Calculations on the surface step CCHCHCCCHO* + O* → CCHCHCCCO* + OH* on the (211) face of rhodium with rev-vdW-DF2 (remark: not checked against measurements) yield a ΔE_rxn (species adsorbed separately) of -0.07 eV.
Calculations on the MoSi2(110) surface step CH3N(a) → CH2N(a) + H(a) (tetragonal phase, Mo/Si-terminated) with RPBE//rev-vdW-DF2 (remark: not checked against measurements) yield a ΔE_rxn (species adsorbed separately) of 0.50 eV.
With RPBE//r²SCAN+rVV10, we obtain for the reaction HBpin → C6H12BO2* + H* (by C-H scission; HBpin = pinacolborane) on clean (0001) surface of ruthenium (1.01 nm² supercell) (remark: not checked against measurements; other bonds change too) a reaction energy from the separated reactants to the adsorbed products, with the surface annealed of 0.10 eV.
Calculations on the etch step (*Si)2(*SiF)SiF + HF(g) → (*Si)(*SiF)SiF2 + *SiH (HF breaking the Si-Si back bond; doped with As; As in place of a subsurface Si, two bonds from the site) on F-terminated Si(100)-(2×1) (one F per dimer atom) (1.18 nm² surface cell) with rev-vdW-DF2//r²SCAN+rVV10 (remark: not checked against measurements; a state is metallic, and so sensitive to the k-mesh; for very heavy doping, and the dopant's effect is uncertain by about 0.1 eV) yield a ΔE (separated reactants → product) of -0.61 eV.